compound, space group, system, method, remark, result
Sr3Ta2O8, C2/c, holes, r2SCAN + SOC, "The holes are so heavy that they may hop rather than move in bands, which the calculation assumes", Seebeck coefficient at 900 K (doping 1e+18 per cm³) 805 μV/K; Seebeck coefficient at 900 K (doping 1e+19 per cm³) 607 μV/K; Seebeck coefficient at 900 K (doping 1e+20 per cm³) 408 μV/K; Seebeck coefficient at 900 K (doping 1e+21 per cm³) 208 μV/K
RbTlO2, #166, electron transport, HSE06 + SOC, -, Seebeck coefficient at 900 K (doping 1e+18 per cm³) -486 μV/K; Seebeck coefficient at 900 K (doping 1e+19 per cm³) -291 μV/K; Seebeck coefficient at 900 K (doping 1e+20 per cm³) -121 μV/K